Simulation summary

[HSE06 ΔSCF on r2SCAN+rVV10 geometries] HfO2 (amorphous, 6.7 surface F per nm²), surface Hf atom (bonded to 3 O and 3 F; 2.7 Å below the adsorbate-free surface's top heavy atom) beside intact adsorbed H2O2, adsorbate coverage of 0.84 per nm² (remark: its lab check passed, but had no case like this; one small patch, and a learned potential made the glass; the surface is metastable, as it has a lower form; its calibration, in a metal, may not carry over; a bond of the surface opens; less sure for a transition metal in a compound): core-level Hf 4f7/2 binding energy (from the vacuum level of the adsorbate-free surface, calibrated to one measured line) = 22.80 eV